First-principles data

Crystal & Case & Theory & Remark & Thermodynamic threshold (T = 0 K) [eV] \\
\hline
gas-phase dissociative ionization e⁻ + tBuSH → (CH3)2CSH + CH3⁺ + 2 e⁻ & parent molecule: tert-butanethiol & PBE0-D3(BJ)//ωB97X-D3(BJ) & not checked against measurements & 13.31 \\
fragmentation of gaseous SnH(NH₂)₂ into SnH(NH₂) and NH₂⁻ upon electron capture & - & PBE0-D3(BJ)//ωB97X-D3(BJ) & not checked against measurements & 1.05 \\